First-principles data

AgPt6Zr (P4/mmm) by DFT (r2SCAN) -> density of states within about 0.4 eV of the Fermi level 0.769 states/eV per atom
RhFe2Ti, film, in (110) orientation,, about 8 Å thick, with Mn for the outermost Fe by DFT (LDA) -> calculated band gap 0.00 eV
PtNb2Ti (P4_2/mmc), V_Ti^0 defect, 32-atom cell, from the pure elements by r²SCAN+SOC (remark: doubtful: it includes the strain energy of another functional's geometry) -> formation energy 3.05 eV
keithconnite (Pd20Te7), Mo_Pd defect (site 1 of 4), 1 in 20 by DFT (r2SCAN) -> lattice constant a 11.94 Å, lattice constant c 11.34 Å, mean distance from the doped site to its 10 nearest neighbours 2.815 Å, change in volume per atom 0.418 %